Calculated properties

ScIn3Te4 (I-42m), (100) surface, 12.4 Å film by DFT-HSE06 => ionization energy 5.19 eV
PtNiCuAl3 (P4mm, tetragonal), neutral Al-on-Ni antisite defect, 24-atom supercell, elemental reference states by DFT-r2SCAN => formation energy 2.11 eV
Ti3Pb (P6_3/mmc, hexagonal) by DFT-PBEsol => density of states within about 0.2 eV of the Fermi level 1.107 states/eV per atom
MoFePt2 (P4/mmm), (110) surface, 5.7 Å film by DFT-PBEsol => mean distance to the nearest neighbour 2.648 Å, distance between the film's outermost nuclei 3.740 Å, shortest distance between two atoms 2.634 Å
Mg2ZnO3 (C2/m, monoclinic), (0 0 1) surface plane, film thickness 17.0 Å by DFT-PBEsol => surface energy 1.44 J/m²
In4AlAs2Sb3 (Cm, monoclinic) by DFT-PBEsol => lattice constant a 7.683 Å, lattice constant b 4.436 Å, lattice constant c 18.32 Å
TiMo4 (I4/m), (110) surface, 5.0 Å film by DFT (LDA) => calculated band gap 0.00 eV
ordered GaTe0.25Se0.75 (P2/m, monoclinic), 2D sheet, 1 layer thick by DFT (LDA) => calculated band gap 1.53 eV
Ta5NbN6 (P-62m, hexagonal) by DFT-PBEsol => elastic constant C33 713.8 GPa, elastic constant C44 202.8 GPa
MgHfO3 (R3c, rhombohedral), neutral O self-interstitial, 40-atom supercell, elemental reference states by DFT-PBEsol => formation energy 1.39 eV
MnFeNi2 (P4/mmm), (110) surface, 5.6 Å film by MEAM (force field) => surface energy 1.94 J/m²
AgPt3Au2 (C2, monoclinic), Li substituting for Pt (site 2 of 3), 8.33% Li-doped by DFT-PBEsol => density of states within about 0.4 eV of the Fermi level 0.737 states/eV per atom
PbBi, film, in (110) orientation,, parent-cubic {100} orientation, with a thickness of about 12 Å by DFT-PBE => work function 3.79 eV
W2MoS4Se2 (Cm, monoclinic) by PBE+D3(BJ) => hole mass (harmonic mean over directions) 0.710 m_e
CuPt-ordered GaAs0.5Sb0.5, (11-20) surface plane, film thickness 4.2 Å by DFT-PBEsol => electron affinity 3.84 eV
B1 ZrC, (0 0 1) surface plane, film thickness 4.7 Å by PET-OMat-S (machine-learned potential) => surface energy 1.60 J/m²; vs measured: ZrC (Fm-3m): mean surface energy = 0.9 J/m²